crystal	symmetry	case	method	result
Li₂Cr₂Al₂O₇	P3̄1c	-	PBE+U	net spin moment 0.00 μ_B/atom
ordered Sn₀.₁₂₅Si₀.₃₇₅Ge₀.₅	Pm	-	PW91	calculated VBM–CBM gap 0.00 eV
WTaCN	Pm	+3% isotropic strain within the (001) plane	DFT (r2SCAN)	electronic DOS in a window of about ±0.4 eV centered on the Fermi energy 0.312 states/eV per atom; total energy per atom referenced to zero strain 42.70 meV atom⁻¹; mean biaxial stress (tension positive) 19.96 GPa
La₂Ni₁₂P₇	P3̄	-	DFT-PBE	net spin moment 0.00 μ_B/atom
Ti2Co3Al3	P-4m2	-	DFT (r2SCAN)	calculated VBM–CBM gap 0.00 eV
ordered Ta₀.₅Nb₀.₅Ir	P4/mmm	-0.8% isotropic strain within the (001) plane	DFT-PBEsol	frequency of the lowest Γ-point optical mode (negative values denote imaginary frequencies) 93.16 1/cm
Ca2GaPb	Amm2	-	DFT-PBEsol	V/N 28.3 Å³/atom
SrAgNiAs₂	I4̄m2	+1% isotropic strain within the (001) plane	DFT-PBEsol	frequency of the lowest Γ-point optical mode (negative values denote imaginary frequencies) 25.72 1/cm